When the reaction HCOOH* → HCO* + OH* on Ru(0001) precovered with 1.3 cod per nm² (1.59 nm² cell, cod: 1,5-cyclooctadiene) is calculated with harmonic transition-state theory on optB88-vdW//rev-vdW-DF2 (remark: the same calculation in rev-vdW-DF2 missed its lab check on clean surfaces' barriers), the log10(k$_{1}$/s⁻¹), forward step, T = 200 °C is 10.1, the log10(k$_{1}$/s⁻¹), forward step, T = 300 °C is 10.4, the log10(k$_{1}$/s⁻¹), forward step, T = 400 °C is 10.7 and the log10 of the backward rate constant in site⁻¹ s⁻¹ at 300 °C and unit coverages is 6.0. We ran harmonic transition-state theory on RPBE//rev-vdW-DF2 on the reaction MoO2(acac)2* → MoO(acac)2* + O* on Mo(110) precovered with 1.1 acac per nm² (1.75 nm² cell, acac: acetylacetonate) (remark: the program warned about an electronic state; the saddle has no imaginary mode on a rigid slab; the search may have missed a lower arrangement of the layer; may be too fast, as any rise to the separated fragments isn't counted) and found that its log10(k$_{1}$/s⁻¹), forward step, T = 200 °C is 8.5, its log10(k$_{1}$/s⁻¹), forward step, T = 300 °C is 9.2 and its log10(k$_{1}$/s⁻¹), forward step, T = 400 °C is 9.7. We ran harmonic transition-state theory on rev-vdW-DF2 on the reaction Ir(CH2CHCHCH2)(Cp)* → Ir(cyclo[CCHCHCHCH])(CH2CHCHCH2)* + H* on Ir(211) precovered with 7.7 O per nm² (surface cell area 1.82 nm²) (remark: this method missed its lab check on clean surfaces' barriers; may be too fast, as any rise to the separated fragments isn't counted) and found that its log10(k$_{1}$/s⁻¹), forward step, T = 200 °C is 1.9, its log10(k$_{1}$/s⁻¹), forward step, T = 300 °C is 3.7, its log10(k$_{1}$/s⁻¹), forward step, T = 400 °C is 5.1 and its log10 of the reactive sticking probability at 300 °C, assuming no blocking by the layer is 0.0. When the reaction BHOC(CH3)(CHC(CH3)(O))* → acac* + BH* on Rh(100) (acac: acetylacetonate) is calculated with harmonic transition-state theory on r2SCAN+rVV10//rev-vdW-DF2 (remark: the same calculation in rev-vdW-DF2 missed its lab check on barriers; a bond is so stretched that an adsorbate may be little more than its pieces; a lower path, on which other bonds change too, may exist; the barrier may be far too high, as the path may not begin at the reactant's lowest pose; further bonds break past the saddle), the log10(k$_{1}$/s⁻¹), forward step, T = 200 °C is 4.3, the log10(k$_{1}$/s⁻¹), forward step, T = 300 °C is 6.0 and the log10(k$_{1}$/s⁻¹), forward step, T = 400 °C is 7.2. When HCHO* → HCO* + H*, Al/Cu-terminated η2-CuAl(001), axes b < c < a is calculated with harmonic transition-state theory on r2SCAN+rVV10//rev-vdW-DF2 (remark: the same calculation in rev-vdW-DF2 missed its lab check on barriers), the log10(k$_{1}$/s⁻¹), forward step, T = 200 °C is 4.9, the log10(k$_{1}$/s⁻¹), forward step, T = 300 °C is 6.3, the log10(k$_{1}$/s⁻¹), forward step, T = 400 °C is 7.3, the log10 of the backward rate constant in site⁻¹ s⁻¹ at 300 °C and unit coverages is 11.4 and the log10 of the reaction probability per incident gas molecule at 300 °C is 0.0. When the Si$_{3}$H$_{8}$* → SiH$_{3}$SiH$_{2}$* + SiH$_{3}$* step on a mixed Ni/Si-terminated NiSi(111) slab carrying 8.6 co-adsorbed CO per nm² (surface cell area 1.16 nm²) is calculated with harmonic transition-state theory on RPBE//rev-vdW-DF2 (remark: the surface itself rearranges; the barrier may be too high, as the path starts above the reactants' lowest state; the layer rearranges into a higher form than its reference, and a lower one may exist; the reactant is unbound in this method, so this means little), the log10(k$_{1}$/s⁻¹), forward step, T = 200 °C is -34.0, the log10(k$_{1}$/s⁻¹), forward step, T = 300 °C is -26.1 and the log10(k$_{1}$/s⁻¹), forward step, T = 400 °C is -20.6. We ran harmonic transition-state theory on optB88-vdW//rev-vdW-DF2 on the reaction Al(CH3CH(CH2)CH3)2(iPr-amd)* → Al(CH3CH(CH2)CH3)(iPr-amd)* + CH3CH(CH2)CH3* on Al-terminated NiAl(100) (iPr-amd: N,N'-diisopropylacetamidinate) (remark: the same calculation in rev-vdW-DF2 missed its lab check on barriers) and found that its log10(k$_{1}$/s⁻¹), forward step, T = 200 °C is 7.3, its log10(k$_{1}$/s⁻¹), forward step, T = 300 °C is 8.3, its log10(k$_{1}$/s⁻¹), forward step, T = 400 °C is 9.0, its log10 of the backward rate constant in site⁻¹ s⁻¹ at 300 °C and unit coverages is -4.9 and its log10 of the reaction probability per incident gas molecule at 300 °C is 0.0.